Simulation summary

TASK run on BeCd2S2Se [Imm2] finished: electron effective mass m* = 0.24 m_0
PBEsol run on Al3Ga5P4As4 [R3m] finished: electron effective mass m* = 0.10 m_0
r2SCAN run on alpha-aluminum orthophosphate, at 15 gigapascals finished: electron effective mass m* = 0.46 m_0
LAK run on AlYN2 [P3m1] finished: electron effective mass m* = 0.35 m_0
PBEsol run on ordered Cd0.4Zn0.6S [R3m], ε_biax = +3.6% in the (0001) plane finished: electron effective mass m* = 0.14 m_0
PBEsol run on VNbTa2O10 [Pmm2] finished: electron effective mass m* = 0.81 m_0
PBEsol run on alpha-vanadia [Pmmn] finished: electron effective mass m* = 2.53 m_0
PBE run on cubic strontium zirconium oxide finished: electron effective mass m* = 0.51 m_0
PW91 run on ordered Sn0.2Si0.8C [R3m] finished: electron effective mass m* = 0.39 m_0
r2SCAN run on HfGeZrTiO8 [I-4], ε_biax = +1.6% in the (001) plane finished: electron effective mass m* = 2.64 m_0
PBEsol run on Ca3P2 [P-3m1], -2% uniaxial strain along [11-20] finished: electron effective mass m* = 0.69 m_0
PBEsol run on Sc2CdS4 [I-4] finished: electron effective mass m* = 0.79 m_0
PBEsol run on AlBiO3 [R3m], ε_biax = +1.5% in the (0001) plane finished: electron effective mass m* = 0.32 m_0
PBEsol run on Zr2GeSiO8 [I-4], -2.4% axial strain in the [001] direction finished: electron effective mass m* = 1.71 m_0
r2SCAN run on Hf2SrBaO6 [Amm2] finished: electron effective mass m* = 0.49 m_0
rSCAN run on PdCs2C2 [P-3m1] (remark: doubtful) finished: electron effective mass m* = 0.47 m_0
PBEsol run on CaSrTi2O6 [P4mm] (remark: doubtful) finished: electron effective mass m* = 0.64 m_0
LDA run on chlorine trifluoride [Cmc21] (remark: doubtful: this method may have relaxed the cell to another structure than the given one) finished: electron effective mass m* = 1.63 m_0
PBEsol+D3 run on Al2GaPAs2 [P3m1], +0.75% axial strain in the [0001] direction finished: electron effective mass m* = 0.33 m_0
PBEsol run on ordered Mg0.2Zn0.8O [R3m], ε_biax = +2% in the (10-10) plane finished: electron effective mass m* = 0.17 m_0
r2SCAN run on Zn2HgCdS4 [P3m1], (0001) biaxial strain, ε∥ = -3%, ε⊥ = 0 finished: electron effective mass m* = 0.14 m_0
PBE run on titanium orthosilicate [P4122] (remark: doubtful) finished: electron effective mass m* = 2.44 m_0
PBE run on SrGeCrNbO6 [F-43m] finished: electron effective mass m* = 0.40 m_0
PBE run on Na3SI [R3], at the lattice parameters of Ag3SI finished: electron effective mass m* = 0.27 m_0
TPSS run on AlBiSc2O6 [P-6m2] finished: electron effective mass m* = 0.66 m_0
PBE run on GaAl2P2As [P3m1], ε_biax = +3% in the (10-10) plane finished: electron effective mass m* = 0.39 m_0
PBE+D3 run on In4TeSeS2 [P3m1] (remark: doubtful: the gap is so narrow that the bands may be inverted) finished: electron effective mass m* = 0.07 m_0
r2SCAN run on KLaTi2O6 [Fm-3m] finished: electron effective mass m* = 0.60 m_0
LDA run on CaCH2O3Cl [C2/m], -1% biaxial strain in the (001) plane (remark: doubtful) finished: electron effective mass m* = 3.17 m_0
PBE run on Sr2CaHf2O7 [I4mm], at 3 GPa finished: electron effective mass m* = 0.51 m_0
LDA run on lithium metasilicate [Cmc21], ε_biax = -1.2% in the (001) plane finished: electron effective mass m* = 0.57 m_0
PBEsol+U run on strontium cerate [P3m1], ε_biax = -2% in the (0001) plane (remark: doubtful) finished: electron effective mass m* = 6.44 m_0